DFT results

Calculations on Ga_Al near the Al₂O₃/GaN(0001) interface (amorphous Al₂O₃ on GaN(0001̄) (N face), interface no. 2, 0.9 Å from the interface into the Al₂O₃, nearest neighbours 1 N + 3 O) with HISS (remark: one site in one model; shallow levels aren't counted) yield a stable charge state for EF from EV to EC in GaN of 0.00 e.
Calculations on a near-interface H_i at the GaN(11̄00)/Si₃N₄ interface (0.0 Å into GaN from interface 2, charge +1 configuration bonded to 1 N, charge -1 configuration bonded to 1 Si) with hybrid DFT (HSE06) (remark: one site in one model; shallow levels aren't counted; its depth differs with its charge) yield a stable charge state for EF from EV to EC in GaN of 1 e.
Calculations on Si_Ga near the Al₂SiO₅/GaN(0001) interface (3.5 Å deep in GaN, interface 1, Ga-face (0001) GaN/Al₂SiO₅) with HISS (remark: one site in one model; shallow levels aren't counted) yield a stable charge state for EF from EV to EC in GaN of 1 e.
With DFT (r2SCAN), we obtain for a Ga dangling bond (backed by three N) after H addition, near the HfO₂/GaN(0001) interface (0.7 Å deep in GaN, interface 1, Ga-face (0001) GaN/HfO₂) (remark: one site in one model; shallow levels aren't counted; a lower structure may be missing; a form with H as a separate proton is probably lower) a stable charge state for EF from EV to EC in GaN of 0.00 e.
With TASK, we obtain for a Ga dangling bond (backed by three N) after Cl addition, near the SiO₂/GaN(11̄00) interface (0.6 angstroms inside the GaN from interface 1) (remark: one site in one model; shallow levels aren't counted; a lower structure may be missing) a stable charge state for EF from EV to EC in GaN of 0.00 e.